Computed values

α-Al2O3 (R-3c), Na dopant on an Al site (Na_Al), charge +1, spin 3/2, about C3 symmetry, nucleus: Al with 6 O at 1.78 to 2.03 Å, 1.96 Å from the atom with the most spin, mean of 3 alike by HSE06 (remark: the ground state is unsure) -> quadrupole coupling eQVzz/h of ²⁷Al 4.94 MHz, field-gradient asymmetry η 0.79, net spin on the atom (in its Voronoi cell) -0.007 electrons, net s spin on the atom (in its PAW sphere) -0.002 electrons, net p spin on the atom (in its PAW sphere) -0.003 electrons, net d spin on the atom (in its PAW sphere) -0.001 electrons
wurtzite ZnO with lanthanum substituted on 4.17% of cation sites and a compensating cation-vacancy concentration of 2.08% of cation sites, σ = 0, Zn45La2O48 SQS (one configuration), lowest path found for P reversal of 48 f.u., no constraint on the path by HSE06 on r2SCAN+rVV10 geometries (remark: not checked against measurements) -> switching barrier 42.8 meV per formula unit